Simulation summary

crystal; case; functional; result
Li-Ga co-doped wurtzite ZnO with 25% Li and 25% Ga on the cation sites; zero pressure, one Zn24Li12Ga12O48 SQS; r2SCAN+rVV10; "density ρ 5.028 g/cm3; effective polar phonon frequency (⊥ c) 388 cm^-1; effective polar phonon frequency parallel to c 382 cm^-1"
t-phase Hf0.5Zr0.5O2 (space group P42/nmc); lattice-matched to the polar phase's (011) plane under 0% biaxial strain, own minimum-energy orientation, cation disorder from a single Hf16Zr16O64 SQS; r2SCAN+rVV10; "density ρ 8.256 g/cm3; effective polar optical phonon frequency 165 cm^-1"